Calculated properties

Mg2Zn3SeS4 (I-4m2) by HSE06 => calculated least direct gap 3.47 eV, density 3.46 g/cm³, energy above competing phases 37 meV/atom
Si2CN2H2 (Aea2) by r2SCAN+D4 => calculated least direct gap 4.98 eV
KZn4As3 (R-3m) by r2SCAN => calculated least direct gap 0.34 eV
Ca2Cd2P2Te (R-3m) by HSE06 => calculated least direct gap 1.81 eV
NaNdS2 (R-3m) by HSE06 (remark: 4f levels left out) => calculated least direct gap 3.72 eV
Y2MgTe4 (P2/m) by HSE06 => calculated least direct gap 1.20 eV
LaTiTaO6 (P321) by r2SCAN => calculated least direct gap 3.47 eV
rubidium chlorate (R3m) by HSE06 => calculated least direct gap 7.16 eV, density 2.99 g/cm³, energy above competing phases 150 meV/atom [experimental value: density 3.184 g/cm³ (293 K)]